DFT results

SnPt3 (I4/mmm) by GGA-PBE -> density 17.40 g/cm³, cohesive energy 5.28 eV/atom, states at Fermi level 0.64 per eV per atom
BiCuCa (P63/mmc) by GGA-PBE -> density 6.81 g/cm³, cohesive energy 3.14 eV/atom, states at Fermi level 0.06 per eV per atom
MgLaSi2 (I41/amd) by r²SCAN -> formation energy -0.63 eV/atom
CoRbF4 (P4/mmm) by HSE06 -> calculated least direct gap 4.38 eV, density 3.82 g/cm³
Ni2ZnF9 (P1) by r2SCAN+U -> density 4.41 g/cm³, energy above competing phases 65 meV/atom
InPd2Tm2 (P4/mbm) by r²SCAN (remark: 4f moments left out) -> magnetic moment 0.00 μB/atom
Sr4O2TeSe (P4mm) by HSE06 -> calculated band gap 3.05 eV
MnCd2MgTe4 (Pmn21) by r2SCAN+rVV10 -> volume 33.5 Å³/atom
Cs2TlGaTe4 (I-42m) by r²SCAN -> density 5.47 g/cm³, energy above competing phases 31 meV/atom, cohesive energy 2.70 eV/atom
germane (GeH4) (I213) by r2SCAN+rVV10 -> volume 9.3 Å³/atom
BeLi3RbO3 (P21) by r²SCAN -> formation energy -2.09 eV/atom
Al2SiO2N2 (P21/m) by r²SCAN -> formation energy -2.25 eV/atom
HfNaRbO3 (Cmcm) by r2SCANh -> calculated band gap 3.48 eV
vanadium(III) oxyfluoride (VOF) (Pmn21) by PBE+U -> largest atomic moment 1.52 μB, magnetisation 0.68 T, lead of parallel spins over the best other order 3 meV per magnetic atom
MgCr3HfN5 (Cm) by r²SCAN -> volume 9.7 Å³/atom
PbYLi (F-43m) by r²SCAN -> volume 24.3 Å³/atom
CrSeO4F (C2/c) by r2SCAN+U -> volume 12.4 Å³/atom
CrHgRb2F4 (I4/mmm) by r2SCAN+U -> volume 19.9 Å³/atom
PtY2As (Cmcm) by r2SCAN+rVV10 -> formation energy -1.48 eV/atom
ZnMg2P2 (Cmc21) by r²SCAN -> formation energy -0.60 eV/atom
PrKI6 (P2/m) by r2SCAN+rVV10 -> formation energy -1.21 eV/atom
BaPd2Sb2 (I4/mmm) by r²SCAN -> calculated band gap 0.00 eV
VLi5F8 (Cmmm) by r2SCAN+U -> volume 9.9 Å³/atom
Fe4Co4C (I4/mmm), transition: Curie by PBE linear response, mean field -> mean-field Curie temperature by linear response 1747 K
YRb3F6 (Fm-3m) by HSE06 -> calculated least direct gap 7.88 eV
Al3SbO6 (P-3) by r2SCAN+rVV10 -> magnetic moment 0.00 μB/atom
EuTiO3(OH) (C2/m) by r²SCAN -> density 5.18 g/cm³, energy above competing phases 36 meV/atom, cohesive energy 5.75 eV/atom
Ni3HF5 (Pmn21) by r2SCAN+U -> formation energy -1.83 eV/atom
CoCuKF7 (Imma) by r2SCAN+U -> volume 13.9 Å³/atom
Li4ScRhSn2 (R3m) by r²SCAN -> bulk modulus 58 GPa
rubidium orthoborate (Rb3BO3) (P21/m), no spin by GGA-PBE -> volume 21.2 Å³/atom
CsFrSe2 (P63/mmc) by HSE06 -> calculated least direct gap 2.09 eV